Ba3O2 (I41md), (111) surface by r²SCAN+rVV10 (remark: perhaps lowered by a distortion) => surface energy 0.39 J/m2
orthorhombic Cs2Rb2O (cesium rubidium oxide) (Pbam), (210) face by r²SCAN+rVV10 => surface energy 0.15 J/m2
cubic MgCo2O4 (magnesium cobalt oxide) (Fd-3m), (210) face, spin-unpolarized by r²SCAN+U (remark: may be polar) => surface energy 2.54 J/m2
hexagonal Pr2NCl (P6_3/mmc), (10-13) face by r²SCAN+rVV10 => surface energy 1.12 J/m2
cubic intermetallic CuAl (Pm-3m), (110) face by DFT-r2SCAN => surface energy 0.83 J/m2
monoclinic Ni2CuB (nickel copper boride) (C2/m), (20-1) face, spin-unpolarized by DFT-r2SCAN => surface energy 2.07 J/m2
Sc3TiN4 (Cmmm), (201) surface by DFT-r2SCAN => surface energy 1.35 J/m2
Sr7Bi3O2 (I4/mmm), (101) surface by r²SCAN+rVV10 => surface energy 0.59 J/m2
Hg8In (C2/m), (111) surface by r²SCAN+rVV10 => surface energy 0.50 J/m2
orthorhombic Th5GeAs4 (Immm), (103) face by DFT-r2SCAN => surface energy 1.12 J/m2
wurtzite-stannite Ag2HgGeS4, (110) face by r²SCAN+rVV10 => surface energy 0.34 J/m2
cubic intermetallic NbSn (P2_13), (100) face by DFT-r2SCAN => surface energy 1.32 J/m2